Simulation summary

- gaseous TiF4(OH2)⁻, doublet, in loosely held pieces, anion of: aquatetrafluorotitanium: ωB97X-D3(BJ) zero-point energy 0.882 eV, lowest harmonic wavenumber 35 cm-1, highest harmonic wavenumber 3807 cm-1
- gaseous SnHF, name: fluorohydridotin: ωB97X-D3(BJ) zero-point energy 0.184 eV